Calculations on *NH2 + *O → *NH + *OH on Ir(111) with rev-vdW-DF2 (remark: not checked against measurements) yield a ΔE of reaction with adsorbates at infinite separation of 0.04 eV. Calculations on the reaction SiF2N(CH3)2* → SiFN(CH3)2* + F* on Si-terminated NiSi2(111) with RPBE//rev-vdW-DF2 (remark: not checked against measurements) yield a ΔE of reaction with adsorbates at infinite separation of -0.08 eV. Calculations on the decomposition of adsorbed CH2CHCCH to adsorbed CHCHCCH and adsorbed H on the silicon-terminated (10-11) face of hexagonal MoSi2 with rev-vdW-DF2 (remark: not checked against measurements) yield a ΔE of reaction with adsorbates at infinite separation of 0.11 eV. With optB88-vdW//r2SCAN+rVV10, we obtain for the reaction C6H6N* + H2 → aniline + H* at a full inhibitor layer of aniline (bound by aniline → C6H6N* + ½ H2; 5.4 per nm²) on bare copper(111) (simulation cell cross-section 1.48 nm²) (remark: r2SCAN+rVV10 missed its lab check on layers' densities and losses) a reaction energy from the separated reactants to the adsorbed products of -0.42 eV, an overall reaction energy, separated reactants to separated products of 0.51 eV, a net reaction energy with reactants and products at infinite separation and the surface annealed of 0.21 eV and a byproduct desorption energy, E_des of 0.93 eV. With rev-vdW-DF2//r2SCAN+rVV10, we obtain for the reaction C5H5* + H* → CpH (ligand's removal by adsorbed hydrogen; following CpH → C5H5* + H*) on adsorbate-free Ru(0001) (periodic surface cell, 1.01 nm²) (remark: not checked against measurements) a reaction energy to the separated products of 2.90 eV, an energy of reaction to the adsorbed products (desorption not included) of 0.60 eV and an E_des (product) of 2.31 eV. Calculations on the reaction BH2* → BH* + H* (decomposition of an adsorbed fragment; the group's H moves to a surface Si atom that is three or more bonds from its site, and its B atom bonds to a surface Si atom that is two bonds from its site) at neighbouring atoms of two dimers in one row (Si-BH2 and Si-H) on otherwise clean Si(001)-2×1 (2.36 nm² cell) with HSE06-D3(BJ)//r2SCAN+rVV10 (remark: not checked against measurements; a state with two lone dangling bonds may have a lower, spin-polarized form; the reference surface isn't in its lowest form; the surface rearranged as it relaxed) yield a reaction energy of -0.66 eV. With RPBE//r2SCAN+rVV10, we obtain for the reaction O-H* + O-Ru(EtCp)* → (O)2Ru* + EtCpH (later ligand exchange; following O-H* + Ru(EtCp)(dmpd) → O-Ru(EtCp)* + Hdmpd; the grafted Ru is bonded to one O and one OH of the surface; dmpd = 2,4-dimethylpentadienyl) on non-crystalline SiO2 with 4.1 surface OH per nm² (periodic surface cell, 1.45 nm²) (remark: not checked against measurements; one patch of a glass that a learned potential made) a reaction energy including product desorption, at the best site found of 3.20 eV. Calculations on the elementary step Ir(CH2CHCH2)(CO)* → Ir(CH2CHCH2)* + CO* on Si-terminated IrSi(011) (b < a < c setting) with rev-vdW-DF2 (remark: this method puts whole depositions too far uphill) yield a ΔE of reaction with adsorbates at infinite separation of 0.21 eV. Calculations on the reaction Ti(NH2)Cl4* → Ti(NH)Cl4* + H* on N/Ti-terminated TiN(100) with optB88-vdW//rev-vdW-DF2 (remark: this method puts whole depositions too far uphill) yield a ΔE of reaction with adsorbates at infinite separation of 0.77 eV. Calculations on the reaction P-O + HCl → P-Cl + H-O of one molecule with one P-O bond in Si32P4O74 model of phosphosilicate glass with one phosphorus atom per eight silicon atoms (site-averaged over 3 representative bonds) with r2SCAN+rVV10 (remark: this method missed its lab check on reaction energies; the glass is a bond-switching model) yield a product-state energy with the free molecule plus empty glass as the zero of energy (negative = more stable) of 0.68 eV. Calculations on the reaction [C6H5N]H* + HfCl4 → [C6H5N]HfCl3* + HCl at a full inhibitor layer of aniline (bound by aniline + OH* → C6H6N* + H2O; 2.3 per nm²), less one molecule per cell, on hydroxylated m-ZrO2(-111) surface (4.5 bridging OH/nm²) (simulation cell cross-section 1.33 nm²) with r2SCAN+rVV10 (remark: not checked against measurements) yield an overall reaction energy, separated reactants to separated products of -1.35 eV. With rev-vdW-DF2//r2SCAN+rVV10, we obtain for the reaction HfCl3* → HfCl2* + Cl* (further dissociation; following HfCl4 → HfCl3* + Cl*; the grafted Hf is bonded to three O of the surface) on clean a-InGaZnO4 slab (slab area 1.16 nm² per cell) (remark: not checked against measurements; one patch of a glass that a learned potential made; other bonds change too) a reaction energy of 0.32 eV. With rev-vdW-DF2 on r2SCAN+rVV10 geometries, we obtain for the reaction Si-CH3 + HCl → Si-Cl + CH4 of one molecule with one Si-CH3 bond in amorphous carbon-doped silicon oxide (SiCOH) with a methyl/Si molar ratio of unity (represented by Si22C22O33H66) (scission of one 1.85 Å bond chosen for its low-lying transition state, with 2 O and 2 C around the attacked silicon and 3 H and 1 Si around the leaving carbon, whose other bonds lie 111°, 111° and 113° from it) (remark: the same calculation in r2SCAN+rVV10 missed its lab check on reaction energies; the glass is a bond-switching model) a reaction energy (relative to the gas-phase molecule and pristine glass, by-product in the gas phase, negative if exothermic) of -1.09 eV. With optB88-vdW//rev-vdW-DF2, we obtain for the reaction Si2H6* → 2 SiH3* on Si-terminated C54-TiSi2(111) precovered with 10.3 Cl per nm² (1.36 nm² cell) (remark: not checked against measurements; the surface itself rearranges; the layer rearranges into a lower form than its reference; an adsorbed state may be short-lived; it may split as it lands; the layer has a lower arrangement that the search missed; may include a further rebuilding of the surface) a ΔE of reaction with adsorbates at infinite separation of 0.81 eV. With optB88-vdW//rev-vdW-DF2, we obtain for cleavage of hydrogen from surface-bound H2O, with OH and H both staying adsorbed, on TaSi2(10-12) terminated by silicon (remark: not checked against measurements) a ΔE of reaction with adsorbates at infinite separation of -1.05 eV. Calculations on the reaction Ir(Me-amd)(CO)* → Ir(Me-amd)* + CO* on Al/Ir-terminated IrAl(110) (Me-amd: N,N'-dimethylacetamidinate) with optB88-vdW//rev-vdW-DF2 (remark: this method puts whole depositions too far uphill) yield a ΔE of reaction with adsorbates at infinite separation of 0.44 eV. With r2SCAN+rVV10, we obtain for the reaction Sn (adatom) + Si (top layer) → Sn (top layer) + Si (adatom) (an adatom's exchange into the top layer) on clean Si(001)-2×1 at an in-plane strain of −3.0% (periodic surface cell, 2.22 nm²) (remark: not checked against measurements) a reaction energy of 0.59 eV and a reaction energy for forming the product at the most favorable site found of 0.26 eV. With r2SCAN+rVV10, we obtain for the reaction [C2H3O2]* + HfCl4 → Cl* + [C2H3O2]HfCl3 at a full inhibitor layer of acetic acid (bound by AcOH + OH* → C2H3O2* + H2O; 3.4 per nm²), less one molecule per cell, on amorphous WO3 with an OH density of 4.1 nm⁻², as a model of native W oxide (simulation cell cross-section 1.46 nm²) (remark: not checked against measurements; one patch of a glass that a learned potential made) an overall reaction energy, separated reactants to separated products of -0.22 eV. With optB88-vdW//rev-vdW-DF2, we obtain for the O*-assisted conversion of Mo(acac)2* to Mo(CH3C(O)CHC(CH2)O)(acac)* + OH* on Mo(321) (acac: acetylacetonate) (remark: this method puts whole depositions too far uphill) a ΔE of reaction with adsorbates at infinite separation of 0.00 eV. With RPBE//r2SCAN+rVV10, we obtain for the reaction Br* + H* → HBr(g) (recombinative desorption) at the two atoms of one dimer (Ge-Br and Ge-H) on otherwise clean Si(001)-2×1 (2.36 nm² cell) (remark: not checked against measurements) a reaction energy to the separated products of 1.47 eV, an energy of reaction to the adsorbed products (desorption not included) of 1.44 eV and an E_des (product) of 0.03 eV. Calculations on the reaction SiH3Me → SiH2Me* + H* (SiH3Me = methylsilane) on bare Ge(100), with buckled dimers (p(2×2)) (1.28 nm² cell) with r2SCAN+rVV10 (remark: not checked against measurements) yield a reaction energy from the separated reactants to the adsorbed products of -1.62 eV. Calculations on Ta(CH3CH(CH2)CH3)Cl4* + H* → TaCl4* + CH3CH(CH3)CH3* on the Al-terminated Al3Ta(110) surface with r2SCAN+rVV10//rev-vdW-DF2 (remark: this method puts whole depositions too far uphill; the program warned about an electronic state) yield a ΔE of reaction with adsorbates at infinite separation of -1.54 eV. Calculations on the reaction NH2* → NH* + H* on Si-terminated ZrSi2(021) (axes c < a < b) with RPBE//rev-vdW-DF2 (remark: not checked against measurements) yield a ΔE of reaction with adsorbates at infinite separation of 0.07 eV. Calculations on the reaction N-H* + MoCp2H2 → N-MoH2(C5H5)* + CpH (MoCp2H2 = bis(cyclopentadienyl)dihydridomolybdenum) on amorphous Si3N4 with 4.3 NH2 and 4.3 NH per nm² (1.16 nm² cell) with ωB97M-V//r2SCAN+rVV10 (remark: not checked against measurements; its edge-sharing tetrahedra may be unusually reactive; one patch of a glass that a learned potential made; the slab has a lower form) yield a reaction energy from the separated reactants to the adsorbed products of 0.79 eV, an overall reaction energy, separated reactants to separated products of 1.82 eV, a net reaction energy with reactants and products at infinite separation and the surface annealed of 1.31 eV and a byproduct desorption energy, E_des of 1.03 eV. Calculations on the reaction Ru(EtCp)(NC4H4) → Ru(NC4H4)* + EtCp* (Ru(EtCp)(NC4H4) = (ethylcyclopentadienyl)(pyrrolyl)ruthenium) on Cu2O(100) with 5.6 bridging OH per nm² (a model of copper's native oxide) (1.43 nm² cell) with rev-vdW-DF2//r2SCAN+rVV10 (remark: not checked against measurements) yield a reaction energy from the separated reactants to the adsorbed products of 1.45 eV. Calculations on CH3C(O)O(ads) → CH2C(O)O(ads) + H(ads) on the Ni(111) surface with r2SCAN+rVV10//rev-vdW-DF2 (remark: not checked against measurements) yield a ΔE of reaction with adsorbates at infinite separation of 0.45 eV. With rev-vdW-DF2, we obtain for the reaction CHC* → C2* + H* on Al-terminated γ-TiAl(110) (remark: not checked against measurements) a ΔE of reaction with adsorbates at infinite separation of 0.21 eV. Calculations on CH3CH(CH2)OH(ads) → CH3C(CH2)OH(ads) + H(ads) on the Co(0001) surface with r2SCAN+rVV10//rev-vdW-DF2 (remark: not checked against measurements) yield a ΔE of reaction with adsorbates at infinite separation of -0.42 eV. With RPBE//rev-vdW-DF2, we obtain for CoH* + H* → Co* + H2* on CoAl(110) (mixed Al/Co termination) (remark: this method puts whole depositions too far uphill; may include the slab's own magnetism; the program warned about an electronic state) a ΔE of reaction with adsorbates at infinite separation of 0.75 eV. Calculations on the decomposition of the NO adsorbate to N and O adatoms on silicon-terminated Mo5Si3(110) with optB88-vdW//rev-vdW-DF2 (remark: not checked against measurements) yield a ΔE of reaction with adsorbates at infinite separation of -2.75 eV. With ωB97M-V//r2SCAN+rVV10, we obtain for the reaction [C4H10O3P]* + Mo(CO)6 → [C4H10O3P]Mo(CO)5* + CO at a full inhibitor layer of butylphosphonic acid (bound by BuPO3H2 + OH* → PC4H10O3* + H2O; 5.4 per nm²) on amorphous Al2O3 with 7.2 OH per nm² (1.11 nm² cell) (remark: not checked against measurements; one patch of a glass that a learned potential made; the reference layer relaxed to a lower form; the slab has a lower form) an overall reaction energy, separated reactants to separated products of 1.13 eV. Calculations on the reaction CHCHCHCCH* → CHCHCHC* + CH* on Ni/Si-terminated NiSi(010) (axes b < a < c) with rev-vdW-DF2 (remark: not checked against measurements; the surface itself rearranges) yield a ΔE of reaction with adsorbates at infinite separation of -0.44 eV.